DFT results

1. CaGeP₂S₆ (Pc): r2SCAN, of the electrons alone, at long wavelengths double refraction 0.213, n 2.490
2. RhRuSb₂ (P2₁/c), non-spin-polarized: DFT-r2SCAN enthalpy of formation -0.39 eV per atom
3. Lu₃Pb₂ScTe₂ (P4/mmm): DFT-r2SCAN magnetization M 0.00 μB/atom
4. AuCaLiSn (F4̄3m): PBEsol, harmonic lowest zone-centre optic phonon wavenumber calculated with PBEsol (negative when imaginary) 97 cm^-1, highest Γ-point phonon frequency without LO-TO splitting (PBEsol) 292 cm^-1, PBEsol frequency of the softest cell-doubling mode (negative values denote imaginary modes) 33 cm^-1, largest imaginary phonon frequency from PBEsol (shown as negative, 0 if none) 0 cm^-1, maximum lattice vibrational frequency at the PBEsol level 317 cm^-1, PBEsol mean phonon frequency ⟨ω⟩ 157 cm^-1
5. AsBaBiPt (Cmcm): r2SCAN+rVV10 mass density 9.66 g/cm^3, formation energy ΔE_cp relative to the most competing phases 38 meV atom⁻¹, cohesive energy (E_coh) 4.34 eV per atom, Fermi-level density of states 0.38 per eV per atom
6. Br₆GaSc (P312): r2SCAN+D4 mass density 4.15 g/cm^3, formation energy ΔE_cp relative to the most competing phases 44 meV atom⁻¹
7. alpha-boron trioxide: DFT-r2SCAN clamped-ion permittivity ε_∞ computed with the r2SCAN functional 2.74
8. MoNaO₆V (P1): DFT-r2SCAN magnetization M 0.00 μB/atom
9. Cl₂O₆Zn₇ (P4̄m2): DFT-HSE06 theoretical VBM–CBM gap 2.32 eV
10. AgSbS2 (Fd-3m): DFT-HSE06 theoretical VBM–CBM gap 0.90 eV; vs expt.: AgSbS2 (phase not stated): band gap = 1.73 eV
11. AlNb₂Sb₃ (P4̄m2): DFT-r2SCAN magnetization M 0.00 μB/atom
12. P₂PtZn₃ (P4̄m2): DFT-r2SCAN theoretical VBM–CBM gap 0.00 eV